- BaMoF6, (11-20) film, about 11 Å thick (on the ordered crystal's own axes), with Cl for the outermost F: r2SCAN meta-GGA electron affinity 6.42 eV
- Fe2Co2Ni (R3m, rhombohedral): HSE12s density of states within about 0.2 eV of the Fermi energy 0.362 states/eV per atom, spin polarization around the Fermi energy -42.82 %, maximum local spin moment 3.401 μB
- Ca4Ag3Bi8 (P-4m2, tetragonal), neutral bismuth vacancy (site 2 of 4), 30-atom cell, chemical potentials of the pure elements: BLYP (remark: doubtful: it includes the strain energy of another functional's geometry) formation energy E_f -0.55 eV
- Mg4GaSn (P4/mmm): r2SCAN+D3(BJ)-ATM density of states within about 0.2 eV of the Fermi energy 0.346 states/eV per atom
- MgCuP (F-43m): HSE06 hybrid DFT lattice constant a 5.830 Å, calculated density 3.984 g/cc, mean nearest-neighbour distance 2.524 Å, minimum distance between any two atoms 2.524 Å
- RhCo6Ni2Al3 (Fmmm, orthorhombic), neutral aluminum antisite on the cobalt site (next to 4 Al, 4 Co and 4 Ni), 36-atom cell, chemical potentials of the pure elements: MACE-MPA-0 (machine-learned potential) formation energy E_f -0.71 eV
- Ca3CrN3 (Cmcm, orthorhombic), neutral nitrogen vacancy (site 2 of 2), 28-atom cell, chemical potentials of the pure elements: DFT (PBEsol) formation energy E_f 3.64 eV
- YScAgCu (P4mm, tetragonal), neutral yttrium antisite on the scandium site, 32-atom cell, chemical potentials of the pure elements: DFT (PBEsol) formation energy E_f 0.10 eV
- NaSrTa2O6 (Cmmm), neutral O vacancy (site 3 of 3), 30-atom cell, from the pure elements: r2SCAN meta-GGA (remark: doubtful: a label or description may not fit the structure that was computed) formation energy E_f 6.94 eV
- YScPt2 (Fm-3m, cubic), (110) slab, thickness t = 7.1 Å: HSE06 hybrid DFT (remark: doubtful: it includes the strain energy of another functional's geometry) surface energy γ 1.12 J/m^2
- Zr2GaSb3 (P-4m2, tetragonal), neutral zirconium antisite on the antimony site (9-fold site), calculated in a cell of 24 atoms: DFT (PBEsol) density of states within about 0.4 eV of the Fermi energy 0.546 states/eV per atom
- TaV5W6, thin (001)-oriented layer, ~13 Å slab cut parallel to {110} of the cubic parent structure, with Nb occupying the outermost V sites: r2SCAN meta-GGA electron work function 4.83 eV
- CaZrSi2O7 (C2): rigid-ion Morse (force field) bulk modulus 160 GPa
- TiNbCSn (P-3m1, trigonal), neutral niobium antisite on the titanium site, 32-atom cell, chemical potentials of the pure elements: DFT (PBEsol) formation energy E_f 0.58 eV
- Au4Cu4Ge (I4/mmm, tetragonal), (001) slab, thickness t = 5.7 Å: r2SCAN meta-GGA computed bandgap 0.00 eV
- Y6SbTe3S2 (C2/m, monoclinic): r2SCAN+SOC density of states within about 0.4 eV of the Fermi energy 0.403 states/eV per atom
- ordered Ba0.5Sr0.5Al2 (F-43m, cubic), neutral aluminum vacancy, calculated in a cell of 24 atoms: DFT-LDA density of states within about 0.4 eV of the Fermi energy 0.536 states/eV per atom
- LaPt2Ge (Pnma, orthorhombic): DFT (PBEsol) volume per atom 19.4 Å³/atom
- MnFeSi2 (P21), (100) surface, 13.3 Å film: DFT (PBEsol) mean nearest-neighbour distance 2.275 Å, separation of the film's two opposite outermost atomic planes 11.95 Å, minimum distance between any two atoms 2.246 Å
- LiCrBr4 (P2/m, monoclinic), isolated sheet, 1-layer: HSE06 hybrid DFT electron affinity 4.97 eV
- Nb2CrRu (P4/mmm, tetragonal): HSE06 hybrid DFT density of states within about 0.2 eV of the Fermi energy 0.252 states/eV per atom, average vF 6.033 10⁵ m/s
- BaCaMgZn (F-43m, cubic), neutral magnesium vacancy, calculated in a cell of 32 atoms: SOGGA density of states within about 0.4 eV of the Fermi energy 0.861 states/eV per atom
- Pd5SnSe2, Mn substituting for Pd (10-fold site) in a sheet, 1 in 20: r2SCAN meta-GGA lattice constant a 4.036 Å, vertical height h between the lowest and highest atoms 6.901 Å, mean dopant–neighbour distance over the 2 closest atoms 2.457 Å, areal strain based on area per atom 0.283 %
- GdPS (Pnma, orthorhombic): Hartree-Fock maximum local spin moment 7.064 μB